DFT results

formula; method; activation energy (Ea) relative to the adsorbed reactant state [eV]
CC(O)O* → CO₂* + C* on Cu(111); RPBE//rev-vdW-DF2; 0.69